DFT results

ZrMoWO8 (P3m1)
functional: HSE06+D3
D_calc: 4.522 g cm⁻³
average nearest-neighbor distance: 1.782 Å
unit-cell edge length a: 5.874 Å
mean Mo–neighbor distance (4 nearest neighbors): 1.755 Å
mean W–neighbor distance (4 nearest neighbors): 1.775 Å

Ru3Al5 (P4mm)
functional: r2SCAN
D_calc: 6.208 g cm⁻³
average nearest-neighbor distance: 2.643 Å
unit-cell edge length a: 2.859 Å
cell parameter along the c axis: 14.34 Å
mean Ru-site bond distance (CN = 12): 2.680 Å

Ti3Ru3IrRh2Al3 (Imm2)
functional: r2SCAN
D_calc: 9.247 g cm⁻³
average nearest-neighbor distance: 2.618 Å
unit-cell edge length a: 4.279 Å
unit cell dimension b: 12.84 Å
cell parameter along the c axis: 6.052 Å
mean Rh–neighbor distance (8 nearest neighbors): 2.620 Å

Zr2Zn2Sn (Cmmm)
functional: r2SCAN
D_calc: 7.617 g cm⁻³
average nearest-neighbor distance: 2.680 Å
unit-cell edge length a: 4.296 Å
unit cell dimension b: 13.39 Å
cell parameter along the c axis: 3.273 Å
mean Zr-site bond distance (CN = 13): 3.061 Å

indium oxide (Pmma)
functional: PBEsol
D_calc: 6.975 g cm⁻³
average nearest-neighbor distance: 2.117 Å
unit-cell edge length a: 7.473 Å
unit cell dimension b: 3.391 Å
cell parameter along the c axis: 5.216 Å
mean distance between the In site and its first-shell neighbors: 2.185 Å
experiment: In2O3 (bixbyite, Ia-3): density = 7.12 g/cm³ (theoretical density from X-ray cell)

BaTl2As2 (R-3m)
functional: r2SCAN
D_calc: 7.197 g cm⁻³
average nearest-neighbor distance: 2.918 Å
unit-cell edge length a: 4.466 Å
cell parameter along the c axis: 27.89 Å
mean Tl-site bond distance (CN = 4): 2.831 Å

LaPd2Pt2Ag (Imm2)
functional: PBEsol
D_calc: 13.11 g cm⁻³
average nearest-neighbor distance: 2.807 Å
unit-cell edge length a: 5.325 Å
unit cell dimension b: 5.347 Å
cell parameter along the c axis: 7.560 Å
mean La-site bond distance (CN = 16): 3.166 Å

Zr2Nb2CN (P3m1)
functional: r2SCAN
D_calc: 7.177 g cm⁻³
average nearest-neighbor distance: 2.226 Å
unit-cell edge length a: 3.199 Å
cell parameter along the c axis: 10.29 Å
mean Zr-site bond distance (CN = 3): 2.287 Å

Ca2C3 (Pnnm)
functional: r2SCAN
D_calc: 2.266 g cm⁻³
average nearest-neighbor distance: 1.791 Å
unit-cell edge length a: 5.577 Å
unit cell dimension b: 6.937 Å
cell parameter along the c axis: 4.402 Å
mean Ca–neighbor distance (5 nearest neighbors): 2.546 Å

ZrIr2SSe5 (Cm)
functional: r2SCAN+rVV10
D_calc: 7.769 g cm⁻³
average nearest-neighbor distance: 2.479 Å
unit-cell edge length a: 13.77 Å
unit cell dimension b: 3.636 Å
cell parameter along the c axis: 8.158 Å
lattice parameter β (conventional cell): 109.1 degrees

AuAlS2 (Ibam)
functional: r2SCAN+D3(BJ)
D_calc: 5.634 g cm⁻³
average nearest-neighbor distance: 2.289 Å
unit-cell edge length a: 6.343 Å
unit cell dimension b: 8.953 Å
cell parameter along the c axis: 5.980 Å
d_min(Au–any atom): 2.335 Å

aluminum monoxycarbide (R-3m)
functional: r2SCAN
D_calc: 3.447 g cm⁻³
average nearest-neighbor distance: 1.948 Å
unit-cell edge length a: 3.060 Å
cell parameter along the c axis: 29.22 Å
d_min(Al–any atom): 1.886 Å
experiment: Al2CO (wurtzite, P63mc): density = 3.09 g/cm³ (X-ray density)